(V_O + H) near the interface of amorphous SiO2 with overlying orthorhombic Hf0.5Zr0.5O2(100) (3.0 Å beyond interface 1, inside orthorhombic Hf0.5Zr0.5O2) was studied in HISS (remark: one site in one model; a metastable level in HSE06; the passivant doesn't stay bonded at the defect; a nearby site is lower; a lower state of another sort isn't counted; its depth differs with its charge; the same calculation in HSE06 missed its lab check), where its transition level above valence band of orthorhombic Hf0.5Zr0.5O2 (+3/+2) equals 5.19 eV.